Q: What does LAK on r²SCAN geometries give for an In atom (bonded to 5 O; 3.69 Å from the defect) at an O vacancy (charge +2; the missing O was bonded to 1 In, 1 Ga and 2 Zn; nearest metals Zn at 2.0 Å, Ga at 2.1 Å, In at 2.3 Å, Zn at 2.8 Å and Zn at 3.0 Å) in amorphous InGaZnO_x (In/Ga/Zn molar ratio 5/1/6) (remark: such values missed their lab check, which had only other elements; a learned potential made the glass)?
A: The ¹¹⁵In quadrupolar coupling constant C_Q is 361 MHz.

Q: What does scalar-relativistic ωB97M-V give for the carbon–osmium neutral-atom pair in isolation (unrestricted formalism, lowest electronic state obtained) (remark: unlike r2SCAN's)?
A: The number of excess majority-spin electrons at a distance of 1.1 Å is 0.00.